First-principles data

When oxygen vacancy with incorporated chlorine near the interface of amorphous SiO2 on amorphous InGaZnO4, model 2 (distance from interface 1 into the amorphous InGaZnO4: 3.2 Å) is calculated with r²SCAN (remark: one site in one model; a nearby site is lower; a lower state of another sort isn't counted; a lower structure may be missing; not checked against measurements), the energy of reaction for passivation, atoms referenced to Cl2 molecules, Fermi energy at midgap of a-InGaZnO4 (negative = exothermic) is -1.97 eV and the energy change on passivation from HCl, evolving 1/2 H2, with the Fermi level at midgap of amorphous InGaZnO4 (exothermic < 0) is -1.00 eV.